## cubic LiNi2Al (Fm-3m)
DFT (r2SCAN) results
r2SCAN square-wire resistivity ρ (w = 8 nm, T = 300 K): 17.2 μΩ-cm